Compound; System; Theory; Remark; Energy barrier for moving the defect-free domain wall over the same wall area [eV]
La_Hf–V_O at the head-to-tail 90° (011) DW in o-HfO2 (Pca21); a twin that exchanges b and c, by the operation (a,c,b), charge +1, defect at (0.5, 0, 0.5) and (0.25, -0.25, 0.75) of the non-polar parent's cell, 3-fold O site, one defect per 74 Å² of wall, wall moving with oxygen staying in its cation tetrahedron; r²SCAN+rVV10; not checked against measurements; 0.069